Calculated properties

| Compound | System | Theory | Remark | E_ads of the molecule (negative = bound) [eV] |
|---|---|---|---|---|
| amorphous SiO2 with 4.1 OH/nm² | bis(ethylbenzene)molybdenum adsorbed on a full inhibitor layer of trimethoxy(propyl)silane (bound by Si(nPr)(OMe)3 + H* → SiC5H13O2* + CH4O; 2.8 per nm²), less one molecule per cell,, simulation cell cross-section 1.45 nm² | r2SCAN+rVV10 | not checked against measurements; one patch of a glass that a learned potential made; the slab has a lower form | -0.91 |
| amorphous Si3N4 with 4.3 NH2 and 4.3 NH per nm² | MoO2Cl2 adsorbed on a full inhibitor layer of CF3COOH (bound by CF3COOH + NH2* → C2O2F3* + NH3; 3.4 per nm²), 1.16 nm² cell | r2SCAN+rVV10 | not checked against measurements; one patch of a glass that a learned potential made; the slab has a lower form | -0.83 |
| amorphous Al2O3 with 7.2 OH per nm² | Mo(CO)6 adsorbed on a full inhibitor layer of methanesulfonic acid (bound by MeSO3H + OH* → CH3SO3* + H2O; 3.6 per nm²), less one molecule per cell,, 1.11 nm² cell | optB88-vdW//r2SCAN+rVV10 | not checked against measurements; one patch of a glass that a learned potential made; the slab has a lower form | -0.84 |
| Mo(110) (clean surface) | HCOOH adsorbed, simulation cell cross-section 1.12 nm² | RPBE//r2SCAN+rVV10 | not checked against measurements | -0.66 |
| bare W(110) | benzoic acid adsorbed, 1.13 nm² cell | r2SCAN+rVV10 | - | -4.40 |
| clean TiN(100) | MoO2Br2 adsorbed on a full inhibitor layer of acetic acid (bound by AcOH → C2H3O2* + ½ H2; 5.6 per nm²), simulation cell cross-section 1.78 nm² | optB88-vdW//r2SCAN+rVV10 | not checked against measurements; the adsorbed precursor is ionized, so this holds only at about one per cell | -0.85 |
| Cu(111) (clean surface) | tetrakis(tert-butoxo)hafnium adsorbed on a full inhibitor layer of aniline (bound by aniline → C6H6N* + ½ H2; 5.4 per nm²), simulation cell cross-section 1.48 nm² | rev-vdW-DF2//r2SCAN+rVV10 | not checked against measurements | -0.64 |
| bare Ru(0001) | dicarbonyl(cyclopentadienyl)cobalt adsorbed on a full inhibitor layer of (dimethylamino)trimethylsilane (bound by SiMe3(NMe2) → SiC5H14N* + ½ H2; 1.9 per nm²), 1.57 nm² cell | optB88-vdW//r2SCAN+rVV10 | not checked against measurements; it binds more strongly between the inhibitors | -0.50 |
| amorphous TiO2 with 4.1 OH/nm² | TiCl4 adsorbed on a full inhibitor layer of aniline (bound by aniline + OH* → C6H6N* + H2O; 2.7 per nm²), less one molecule per cell,, simulation cell cross-section 1.46 nm² | rev-vdW-DF2//r2SCAN+rVV10 | not checked against measurements; one patch of a glass that a learned potential made | -1.63 |
| amorphous HfO2 with 6.7 OH/nm² | HfI4 adsorbed on a full inhibitor layer of butanethiol (bound by BuSH + OH* → C4H9S* + H2O; 3.3 per nm²), simulation cell cross-section 1.19 nm² | HSE06-D3(BJ)//r2SCAN+rVV10 | not checked against measurements; includes a rearrangement of the surface; one patch of a glass that a learned potential made | -1.68 |
| amorphous WO3 surface bearing 4.1 OH groups per square nanometer, a model of the native oxide on W metal | bis(ethylcyclopentadienyl)ruthenium adsorbed on a full inhibitor layer of acetic acid (bound by AcOH + OH* → C2H3O2* + H2O; 3.4 per nm²), less one molecule per cell,, simulation cell cross-section 1.46 nm² | rev-vdW-DF2//r2SCAN+rVV10 | not checked against measurements; its electronic state is in doubt; one patch of a glass that a learned potential made | -0.88 |